Computed values

crystal  symmetry  case  theory  remark  result
trigonal Hf2 Se10 Ti1 V2  P3̄m1, #164  -  HSE06+D3(BJ)  -  density of states within about 0.4 eV of the Fermi level 0.222 states/eV per atom; spin polarisation near the Fermi level 79.01 %; largest spin moment on one atom 1.402 μB
VZrS2Se2  P-3m1  -  vdW-DF-cx  -  density of states within about 0.4 eV of the Fermi level 0.437 states/eV per atom; spin polarisation near the Fermi level 65.84 %; largest spin moment on one atom 1.193 μB
tetragonal Fe1 Mn2 Si1  I4/mmm, #139  substitutional Bi on the Si site (Bi_Si), substitution level 1/8  GGA-PBEsol  doubtful  density of states within about 0.4 eV of the Fermi level 0.897 states/eV per atom; spin polarisation near the Fermi level 70.93 %; net spin moment of the cell 17.08 μB; largest spin moment on one atom 2.719 μB
monoclinic Ga1 La2 Pt6  C2/m, #12  -  r²SCAN  -  density of states within about 0.4 eV of the Fermi level 0.362 states/eV per atom
trigonal N1 Ta1 W1  P3m1, #156  -  r²SCAN  -  density of states within about 0.4 eV of the Fermi level 0.608 states/eV per atom
tetragonal In2 Ni1 Te4  I4̄, #82  substitutional Sb on the Te site (Sb_Te), substitution level 1/20  r²SCAN  -  density of states within about 0.4 eV of the Fermi level 0.703 states/eV per atom
rhombohedral Ge1 Sb1 Sc1 Se4  R3m, #160  neutral missing Se atom (v_Se) (next to 3 Ge), 28-atom supercell  LDA  -  density of states within about 0.4 eV of the Fermi level 0.369 states/eV per atom
trigonal Au3 In4 Sn2  P3̄m1, #164  -  optPBE-vdW  -  density of states within about 0.4 eV of the Fermi level 0.356 states/eV per atom
hexagonal Au1 C1 Mn2  P6₃/mmc, #194  neutral missing Au atom (v_Au), 32-atom supercell  r2SCAN+rVV10  -  density of states within about 0.4 eV of the Fermi level 0.392 states/eV per atom; spin polarisation near the Fermi level -45.51 %; net spin moment of the cell 45.64 μB; largest spin moment on one atom 2.944 μB
orthorhombic Co1 Hf1 Zr2  Cmc2₁, #36  -  HSE  -  density of states within about 0.4 eV of the Fermi level 0.923 states/eV per atom; energy of mixing from Zr3Co and Hf3Co in the Cmcm structure 5.680 meV/atom
monoclinic Sb1 Te5  P2/m, #10  neutral missing Te atom (v_Te) (next to 6 Te), 48-atom supercell  HISS  -  density of states within about 0.4 eV of the Fermi level 0.364 states/eV per atom
Ag7Al  P4/mmm  -  GGA-PBEsol  doubtful  density of states within about 0.4 eV of the Fermi level 0.293 states/eV per atom